Simulation summary

MACE-MPA-0 (machine-learned potential) predicts that MgBeGe2P4 (space group C2) has a formation energy referenced to the I-42d phases of MgGeP2 and BeGeP2 of 44.59 meV per atom.

r2SCAN meta-GGA gives a two-dimensional (2D) nanosheet of tungsten(IV) telluride an ionization energy of 4.9 eV.